[HSE] AcCrOSe₂ (C2/m): calculated band gap E_g = 0.20 eV
[r2SCAN+U] Bi₂MnF₁₂ (P1): Curie temperature = 1.2 K, magnetic transition temperature from mean-field theory (MFT) = 3.2 K, Curie–Weiss temperature = 3.2 K, bandwidth of the spin-wave dispersion = 1.0 meV, spin-wave exchange stiffness D = 0.71 meV Å², exchange stiffness = 0.00 pJ/m
[r²SCAN] Hf₆FeSn₂ (P6̄2m): rigidity modulus = 61.4 GPa, Young's modulus = 158 GPa, Poisson ratio (ν) = 0.29, ρ_calc = 12.2 g/cm3, hydrostatic bulk modulus = 123 GPa, universal elastic anisotropy index = 0.60
[r²SCAN] Sc₃HfCu₂ (P4mm): formation enthalpy = -0.10 eV per atom
[r²SCAN] La₆PtAg (I4/mmm): Ag 4d orbital occupancy per atom = 9.7, Ag 4d-band center vs. E_F (occupied states) = -5.29 eV
[r²SCAN] La₁₁Ni₄Ge₆ (C2/m): formation enthalpy = -0.74 eV per atom
[r²SCAN] CoNiPt₂ (Pmmm): Co 3d PDOS at E_F (states/eV/Co atom) = 1.04, Ni 3d PDOS at E_F (states/eV/Ni atom) = 1.33, Pt 5d PDOS at E_F (states/eV/Pt atom) = 0.41
[r²SCAN] Sr₂NbN₃ (C2/c): conduction-band density-of-states effective mass = 0.89 m0, conduction-band effective DOS at 300 K = 2.1e+19 cm⁻³, CB1–CB2 separation = 0.87 eV, effective mass of holes = 0.68 m0, hole DOS effective mass = 0.97 m0, valence band effective density of states N_v at 300 K = 2.4e+19 cm⁻³
[r²SCAN] Y₂Zn₅Ga₃ (Ibam): real part of the relative permittivity at 633 nm = -0.15, imaginary dielectric function ε_2(633 nm) = 19
[r²SCAN] CsY(SO₄)₂ (P3̄): O 2p orbital occupancy per atom = 4.9, centroid of the occupied O 2p PDOS (E_VBM = 0) = -2.51 eV
[r2SCAN+U] Fe₃B₇O₁₃F (R3c): calculated direct band gap = 3.35 eV
[r²SCAN] Mn₂Ir (Pnma): rigidity modulus = 102 GPa, Young's modulus = 251 GPa, Poisson ratio (ν) = 0.23, ρ_calc = 12.1 g/cm3, hydrostatic bulk modulus = 157 GPa, universal elastic anisotropy index = 0.74